triclinic Fe(OH)Cl₂·H₂O (space group P1) was studied in r²SCAN, where its crystal density equals 2.43 g cm⁻³, its decomposition energy (negative if stable) equals 25 meV atom⁻¹ and its cohesive energy Ec equals 3.60 eV/atom.